{"formula": "tetragonal MgTa₂Zr", "sg": "P4mm", "xc": "DFT-HSE06", "density of states N(E) averaged over approximately EF ± 0.2 eV [states/eV per atom]": 0.884}
{"formula": "hexagonal SrAu₃Zn₂", "sg": "P6/mmm", "xc": "optB88-vdW", "density of states N(E) averaged over approximately EF ± 0.2 eV [states/eV per atom]": 0.368}
{"formula": "orthorhombic SrAgIn", "sg": "Imm2", "xc": "DFT-r2SCAN", "density of states N(E) averaged over approximately EF ± 0.2 eV [states/eV per atom]": 0.519}
{"formula": "Ca2Mg3Cu", "sg": "R-3m", "xc": "DFT-r2SCAN", "density of states N(E) averaged over approximately EF ± 0.2 eV [states/eV per atom]": 0.650, "Drude ħω_p (rms average over x, y and z) [eV]": 5.374, "Drude ħω_p (ab-plane component) [eV]": 5.413, "c-axis Drude plasma frequency [eV]": 5.297, "ρ × λ (directional average) [10⁻¹⁶ Ω m²]": 13.44, "in-plane ρλ product [10⁻¹⁶ Ω m²]": 13.07}
{"formula": "tetragonal BaYPt₂", "sg": "P4/mmm", "xc": "LDA+SOC", "density of states N(E) averaged over approximately EF ± 0.2 eV [states/eV per atom]": 0.490, "average band velocity magnitude at EF [10⁵ m/s]": 5.299}
{"formula": "orthorhombic TaNb₂Mo₃", "sg": "Cmmm", "xc": "DFT-HSE06", "density of states N(E) averaged over approximately EF ± 0.2 eV [states/eV per atom]": 0.572}
{"formula": "cubic SrCu₂", "sg": "Fd3̄m", "case": "using the SrPt₂ cell parameters", "xc": "WC", "density of states N(E) averaged over approximately EF ± 0.2 eV [states/eV per atom]": 0.691}
{"formula": "orthorhombic NbSb₂", "sg": "Immm", "xc": "DFT-PBEsol", "density of states N(E) averaged over approximately EF ± 0.2 eV [states/eV per atom]": 0.928}
{"formula": "trigonal MoAlGe", "sg": "P3₂12", "case": "using the MoSiGe cell parameters", "xc": "DFT-r2SCAN", "density of states N(E) averaged over approximately EF ± 0.2 eV [states/eV per atom]": 0.555}
{"formula": "monoclinic ZrAg₂In", "sg": "P2/m", "xc": "DFT-PBEsol", "density of states N(E) averaged over approximately EF ± 0.2 eV [states/eV per atom]": 0.465, "average band velocity magnitude at EF [10⁵ m/s]": 5.312, "Drude ħω_p (rms average over x, y and z) [eV]": 4.904, "ρ × λ (directional average) [10⁻¹⁶ Ω m²]": 14.00}
{"formula": "Zr3ScAg4", "sg": "I4mm", "xc": "DFT-HSE06", "density of states N(E) averaged over approximately EF ± 0.2 eV [states/eV per atom]": 0.510}
{"formula": "Mn2IrSn", "sg": "F-43m", "xc": "DFT-HSE06", "remark": "not the ground state", "density of states N(E) averaged over approximately EF ± 0.2 eV [states/eV per atom]": 0.151, "spin polarization around the Fermi energy [%]": 90.55, "VRH shear modulus G [GPa]": 41.26, "polycrystalline Young's modulus (Hill) [GPa]": 113.2, "single-crystal elastic constant C11 [GPa]": 158.2, "single-crystal elastic constant C12 [GPa]": 140.7}